Calculated properties

DFT (r2SCAN) gives Cu2Ni3Se8 in R-3m an energy of formation of -0.18 eV per atom.